DFT results

- CuHgAlTe3 in Cm: DFT (r2SCAN) mean bond length between the Al site and its 4 nearest neighbours 2.655 Å
- Al3Ga2P2As3 in Cm: DFT (PBEsol) mean bond length between the Al site and its 4 nearest neighbours 2.419 Å
- AlC3Ge2NSi in Pm: hybrid DFT (HSE06) mean bond length between the Al site and its 4 nearest neighbours 1.963 Å
- AlAsIn2P2 in Cm: hybrid DFT (HSE06) mean bond length between the Al site and its 4 nearest neighbours 2.410 Å
- AlPRb in C2/m: DFT (r2SCAN) mean bond length between the Al site and its 4 nearest neighbours 2.564 Å
- Al6As5Sb in Pm: DFT (r2SCAN) mean bond length between the Al site and its 4 nearest neighbours 2.496 Å
- Al4Au4Se7Te in Pm: DFT (PBEsol) mean bond length between the Al site and its 4 nearest neighbours 2.508 Å
- Cu2HgAl2S5 in Cm: DFT (r2SCAN) mean bond length between the Al site and its 4 nearest neighbours 2.277 Å
- Al2Te5 in C2/c: rVV10 mean bond length between the Al site and its 4 nearest neighbours 2.695 Å
- Al2S2Se3 in Cm: r²SCAN+D3(BJ) mean bond length between the Al site and its 4 nearest neighbours 2.355 Å
- Al2N4SnZn in Pm: DFT (r2SCAN) mean bond length between the Al site and its 4 nearest neighbours 1.930 Å
- Al3AsS3 in Cm: hybrid DFT (HSE06) mean bond length between the Al site and its 4 nearest neighbours 2.331 Å